DFT results

Compound & Space group & Case & Method & E_surf [J m-2] \\
\hline
YSiHBrF₃ & Pm & (001) slab & DFT (r2SCAN) & 0.05 \\
Zn₃BeSi₂O₈ & C2 & (100) slab & DFT (r2SCAN) & 1.10 \\